Calculated properties

Within r2SCAN, monoclinic SrBa3Ge2S8 (Pm, monoclinic) is found to have a mean first-shell distance at the S site of 2.211 Å.
Within r2SCAN, monoclinic NbScS4 (C2/m, monoclinic) is found to have a mean first-shell distance at the S site of 2.499 Å.
Within r2SCAN, monoclinic Nb2S5 (C2/c, monoclinic) is found to have a mean first-shell distance at the S site of 2.370 Å.